Calculated properties

1. AgHg2AlTe4 in I-42m, temperature: 300, bands: hse06, carriers: electrons, doping: 19: r2SCAN's bands fitted to HSE06's (without spin-orbit coupling) band gap of the bands used, in HSE06 0.92 eV
2. chalcopyrite CuGaTe2 in I-42d, temperature: 600, bands: hse06, carriers: holes, doping: 19: r2SCAN's bands fitted to HSE06's (without spin-orbit coupling) band gap of the bands used, in HSE06 1.33 eV